Relaxed structures from a DFT study of Mo(NH3)Cp2 adsorbed on Mo/N-terminated β-Mo2N(001)

They can include metastable forms and reference structures, such as a clean host or a free molecule. Learned potentials proposed many of the starting structures, and made any amorphous part.

A slab (C10H13Mo109N55), relaxed in rev-vdW-DF2 with the first 108 atoms held:
187
Lattice="12.7318 0 0 0 12.7318 0 0 0 27.5" pbc="T T F"
Mo 2.132 0 6
Mo 6.376 0 6
Mo 10.62 0 6
Mo 2.132 4.244 6
Mo 6.376 4.244 6
Mo 10.62 4.244 6
Mo 2.132 8.488 6
Mo 6.376 8.488 6
Mo 10.62 8.488 6
N 0.01 0 6.094
N 4.254 0 6.094
N 8.498 0 6.094
N 0.01 4.244 6.094
N 4.254 4.244 6.094
N 8.498 4.244 6.094
N 0.01 8.488 6.094
N 4.254 8.488 6.094
N 8.498 8.488 6.094
Mo 0.01 2.122 6.189
Mo 4.254 2.122 6.189
Mo 8.498 2.122 6.189
Mo 0.01 6.366 6.189
Mo 4.254 6.366 6.189
Mo 8.498 6.366 6.189
Mo 0.01 10.61 6.189
Mo 4.254 10.61 6.189
Mo 8.498 10.61 6.189
Mo 2.132 2.122 7.997
Mo 6.376 2.122 7.997
Mo 10.62 2.122 7.997
Mo 2.132 6.366 7.997
Mo 6.376 6.366 7.997
Mo 10.62 6.366 7.997
Mo 2.132 10.61 7.997
Mo 6.376 10.61 7.997
Mo 10.62 10.61 7.997
N 2.132 0 8.091
N 6.376 0 8.091
N 10.62 0 8.091
N 2.132 4.244 8.091
N 6.376 4.244 8.091
N 10.62 4.244 8.091
N 2.132 8.488 8.091
N 6.376 8.488 8.091
N 10.62 8.488 8.091
Mo 0.01 0 8.185
Mo 4.254 0 8.185
Mo 8.498 0 8.185
Mo 0.01 4.244 8.185
Mo 4.254 4.244 8.185
Mo 8.498 4.244 8.185
Mo 0.01 8.488 8.185
Mo 4.254 8.488 8.185
Mo 8.498 8.488 8.185
Mo 0.01 2.122 9.993
Mo 4.254 2.122 9.993
Mo 8.498 2.122 9.993
Mo 0.01 6.366 9.993
Mo 4.254 6.366 9.993
Mo 8.498 6.366 9.993
Mo 0.01 10.61 9.993
Mo 4.254 10.61 9.993
Mo 8.498 10.61 9.993
N 2.132 2.122 10.088
N 6.376 2.122 10.088
N 10.62 2.122 10.088
N 2.132 6.366 10.088
N 6.376 6.366 10.088
N 10.62 6.366 10.088
N 2.132 10.61 10.088
N 6.376 10.61 10.088
N 10.62 10.61 10.088
Mo 2.132 0 10.182
Mo 6.376 0 10.182
Mo 10.62 0 10.182
Mo 2.132 4.244 10.182
Mo 6.376 4.244 10.182
Mo 10.62 4.244 10.182
Mo 2.132 8.488 10.182
Mo 6.376 8.488 10.182
Mo 10.62 8.488 10.182
Mo 0.01 0 11.99
Mo 4.254 0 11.99
Mo 8.498 0 11.99
Mo 0.01 4.244 11.99
Mo 4.254 4.244 11.99
Mo 8.498 4.244 11.99
Mo 0.01 8.488 11.99
Mo 4.254 8.488 11.99
Mo 8.498 8.488 11.99
N 0.01 2.122 12.084
N 4.254 2.122 12.084
N 8.498 2.122 12.084
N 0.01 6.366 12.084
N 4.254 6.366 12.084
N 8.498 6.366 12.084
N 0.01 10.61 12.084
N 4.254 10.61 12.084
N 8.498 10.61 12.084
Mo 2.132 2.122 12.178
Mo 6.376 2.122 12.178
Mo 10.62 2.122 12.178
Mo 2.132 6.366 12.178
Mo 6.376 6.366 12.178
Mo 10.62 6.366 12.178
Mo 2.132 10.61 12.178
Mo 6.376 10.61 12.178
Mo 10.62 10.61 12.178
Mo 6.38 0 13.992
N 8.491 4.251 14.047
N 4.249 12.727 14.03
N 8.497 0.014 14.061
N 0.009 4.244 14.056
Mo 2.13 4.244 14.149
N 4.253 4.238 14.055
Mo 10.621 4.245 14.131
N -0.001 8.494 14.052
Mo 2.131 8.491 14.145
N 4.255 8.487 14.051
Mo 6.388 8.478 14.143
N 8.494 8.49 14.061
N 0.005 12.726 14.066
Mo 8.512 2.134 14.248
Mo 6.373 4.24 14.153
Mo 10.599 8.486 14.159
Mo 0.077 10.615 14.242
Mo 4.185 10.608 14.239
Mo 8.465 10.614 14.241
Mo 2.165 12.719 14.173
Mo 10.592 12.727 14.186
Mo 0.008 2.12 14.262
Mo 4.266 2.122 14.272
Mo 4.262 6.369 14.261
Mo 8.489 6.367 14.257
Mo 12.728 6.373 14.257
N 6.372 0.016 16.031
Mo 2.111 2.135 15.959
Mo 6.354 2.088 16.002
Mo 10.613 2.139 15.971
Mo 4.252 4.291 16.046
Mo 8.501 4.267 16.038
Mo 2.127 6.366 15.971
Mo 6.372 6.36 15.986
Mo 10.604 6.36 15.978
Mo 0.035 8.473 16.047
Mo 4.221 8.478 16.048
Mo 2.105 10.603 15.981
Mo 6.463 10.643 16.022
Mo 0.031 0.027 16.057
Mo 0.007 4.258 16.054
Mo 8.494 8.565 16.108
Mo 10.556 10.598 16.065
Mo 4.225 12.731 16.105
Mo 8.555 12.657 16.114
N 10.67 0.045 16.32
N 2.131 4.247 16.316
N 10.62 4.246 16.305
N 6.38 4.254 16.307
N 10.641 8.443 16.287
N 2.127 8.488 16.333
N 6.338 8.453 16.265
N 2.118 12.726 16.355
H 11.528 10.599 17.88
Mo 8.308 10.623 18.078
H 6.171 8.763 18.213
C 4.625 0.917 18.273
C 5.824 1.764 18.306
C 10.51 10.621 18.399
H 3.62 1.298 18.462
H 5.8 2.839 18.508
C 5.026 12.309 18.524
C 6.909 0.932 18.672
H 10.285 0.106 18.817
H 4.345 11.514 18.825
C 6.471 12.303 18.787
H 7.9 1.295 18.944
H 10.285 8.435 18.959
N 6.659 9.263 18.973
C 9.99 11.818 19.049
C 10.005 9.47 19.138
H 5.945 9.746 19.529
H 7.079 8.545 19.571
H 6.846 11.709 19.626
C 9.233 9.976 20.216
C 9.216 11.388 20.165
H 8.682 12.04 20.855
H 8.703 9.375 20.955
